Computed values

When Na2LiUCl6 in R3 is calculated with r2SCAN+U shifted to the HSE06 gap, the n∞ is 1.70, the ε_inf is 2.88, the 589 nm refractive index is 1.73, the Δn(λ → ∞) is 0.004, the birefringence at a wavelength of 589 nm is 0.004 and the Abbe number Vd is 24.

When Al3Sc7 in Immm is calculated with r²SCAN, the modulus of rigidity (G) is 43.8 GPa, the Young's modulus of elasticity is 109 GPa, the Poisson's ratio is 0.24, the mass per unit volume is 3.04 g/cm^3, the incompressibility K is 70.0 GPa and the A^U is 0.64.

When ReF7 in P-1 is calculated with r2SCAN+rVV10, the principal EFG component Vzz at the Re site is 17.0 ×10²¹ V/m², the quadrupole asymmetry parameter for rhenium is 0.59, the absolute value of eQV_zz/h at the rhenium nucleus is 798 MHz and the Re NQR frequency ν_NQR (highest line) is 226 MHz.

Experimentally, KClO3 (P21/m) has a refractive index of 1.409 (monoclinic, at 589 nm, lower of two listed indices) and a size of the birefringence of 0.115 (at 589 nm). We ran r2SCAN shifted to the HSE06 gap on monoclinic KClO3 and found that its n∞ is 1.57, its ε_inf is 2.47, its 589 nm refractive index is 1.59, its Δn(λ → ∞) is 0.177, its birefringence at a wavelength of 589 nm is 0.186 and its Abbe number Vd is 58.

When C10H12IN3O6S in P21/m is calculated with r2SCAN+rVV10, the energy above the convex hull is 180 meV atom⁻¹, the E_coh per atom is 4.73 eV per atom, the mass per unit volume is 2.17 g/cm^3 and the E_form (SOC) is -0.455 eV per atom.

When Y2ZnTe in Cmcm is calculated with r2SCAN+rVV10, the saturation magnetic polarisation Js is 0.047 T and the spin polarization at EF is 15 %.

We ran r²SCAN on Na3SiO3(OH)·H2O in P21/c and found that its principal EFG component Vzz at the Si site is 3.17 ×10²¹ V/m² and its quadrupole asymmetry parameter for silicon is 0.49.

When ScMgNaCl6 in P-31c is calculated with r2SCAN+rVV10, the mean atomic volume is 23.6 A^3/atom.

When SnMgLa2 in Fm-3m is calculated with r²SCAN, the plasma frequency is 3.32 eV, the square root of the mean-square Fermi velocity is 4.49 ×10⁵ m/s and the ρλ is 22.9 ×10⁻¹⁶ Ω m².

When NiZn2PoO6 in C2/c is calculated with r2SCAN+U, the magnetization M is 0.00 μB per atom.

We ran HSE on CdSiSb2 in I-42d and found that its calculated E_gap is 0.94 eV.

We ran r²SCAN on Mo2W in C2/m and found that its ΔHf is 0.00 eV per atom.

We ran r²SCAN on Ga3Hf5B in P63/mcm and found that its mean imaginary dielectric constant ε₂ due to interband transitions at wavelengths of 800 to 2500 nm is 34.

We ran r²SCAN on ZrCu2Si2 in I4/mmm and found that its stiffness coefficient c11 is 242 GPa, its stiffness coefficient c12 is 101 GPa, its stiffness coefficient c13 is 114 GPa, its stiffness coefficient c33 is 255 GPa, its stiffness coefficient c44 is 82.3 GPa and its stiffness coefficient c66 is 83.4 GPa.

When La12AgAl3 in P4/mmm is calculated with r²SCAN, the absorption cross section per particle volume (C_abs/V) for a small sphere immersed in water, 400 to 700 nm is 15 μm²/μm³ and the absorption cross section per particle volume (C_abs/V) for a small sphere immersed in water, 700 to 1350 nm is 3.7 μm²/μm³.

When BiMg2RhO6 in R3 is calculated with r²SCAN, the modulus of rigidity (G) is 83.2 GPa, the Young's modulus of elasticity is 213 GPa, the Poisson's ratio is 0.28, the mass per unit volume is 6.73 g/cm^3, the incompressibility K is 160 GPa and the A^U is 0.11.

When C22H26Br2N2O2 in P-1 is calculated with r2SCAN+rVV10, the compression modulus is 13 GPa.

When SnRuCoNb in F-43m is calculated with r²SCAN, the magnetization M is 0.50 μB per atom.

We ran r²SCAN on PtCu3Au in C2/c and found that its calculated E_gap is 0.00 eV.

When MnErGe in Pnma is calculated with r²SCAN, the 450 nm reflectance is 48 %, the 550 nm reflectance is 44 %, the 633 nm reflectance is 44 % and the 650 nm reflectance is 46 %.

We ran r2SCAN shifted to the HSE06 gap on HgPdK2H6 in Fm-3m and found that its direct-transition absorption coefficient α(589 nm) is 28 per μm and its limiting efficiency of a 0.5-micrometre-thick solar cell based on the direct absorption spectrum is 30.6 %.

When HfCa4N4 in P-1 is calculated with r²SCAN, the electron density-of-states effective mass is 0.44 m_0, the Nc at 300 K is 7.3e+18 cm^-3, the gap to the next-higher conduction band is 0.74 eV, the hole effective mass mh* is 2.7 m_0, the density of states effective mass of holes is 3.1 m_0 and the effective density of states in the valence band at 300 K is 1.4e+20 cm^-3.

We ran r2SCAN+rVV10 on Ra3NCl3 in C2/m and found that its mean Bader charge on radium atoms is 1.49 e, its mean Bader charge on nitrogen atoms is -1.89 e and its mean Bader charge on chlorine atoms is -0.86 e.

We ran r²SCAN on ZnCu3Zr8 in P4/mmm and found that its plasma frequency is 3.41 eV, its square root of the mean-square Fermi velocity is 3.58 ×10⁵ m/s, its ρλ is 16.3 ×10⁻¹⁶ Ω m², its lowest free-carrier plasma energy is 2.70 eV, its highest plasma frequency ωp in any direction is 3.72 eV and its resistivity–mean free path product along the best axis is 13.3 ×10⁻¹⁶ Ω m².

When HfZr3C2Se2 in P3m1 is calculated with r²SCAN, the mean Bader atomic volume of hafnium is 12.7 Å^3, the mean Bader atomic volume of zirconium is 13.1 Å^3, the mean Bader atomic volume of carbon is 15.3 Å^3 and the mean Bader atomic volume of selenium is 24.0 Å^3.

We ran r²SCAN on InMgY2 in P4/mmm and found that its bare Drude plasma energy is 3.15 eV, its lowest unscreened intraband plasma energy over electric-field directions is 2.40 eV, its lowest-energy plasmon is 11.99 eV, its plasmonic quality factor −ε1/ε2 at 633 nm is 0.09, its solar energy absorption of an opaque layer is 45 % and its fraction of daylight transmitted by a 10-nm-thick film is 25 %.

We ran r²SCAN on SnCuLaSeS2 in Cmcm and found that its conduction-band effective mass is 0.96 m_0.

We ran r²SCAN on Ru5CoNb6 in C2/m and found that its saturation magnetic polarisation Js is 0.11 T and its spin polarization at EF is -4 %.

When CuV2Te2O10 in P-1 is calculated with r²SCAN, the compression modulus is 64 GPa.

We ran r²SCAN on TlLi2KF6 in R3 and found that its principal EFG component Vzz at the K site is 2.27 ×10²¹ V/m², its quadrupole asymmetry parameter for potassium is 0.00, its absolute value of eQV_zz/h at the potassium nucleus is 3.32 MHz, its K NQR frequency ν_NQR (highest line) is 1.66 MHz, its principal EFG component Vzz at the Tl site is 7.99 ×10²¹ V/m² and its quadrupole asymmetry parameter for thallium is 0.00.

We ran r²SCAN on Hf6AuIn in Pm-3 and found that its Hf-5d N(EF) per eV per Hf atom is 1.04, its Au-5d N(EF) per eV per Au atom is 0.087, its In-5s N(EF) per eV per In atom is 0.016 and its In-5p N(EF) per eV per In atom is 0.22.

We ran r²SCAN on AlAu3Y4 in Pmm2 and found that its mean atomic volume is 24.1 A^3/atom.